Calculated properties

LDA predicts that carbon dioxide (CO2) in Pbcn, no. 60 (at 4 GPa) (remark: doubtful) has a hole mass (harmonic mean over directions) of 2.321 m_e.

r2SCAN+rVV10 gives MoH3F3 in R3m, no. 160 (at 8 GPa) an electron effective mass of 2.73 m_e.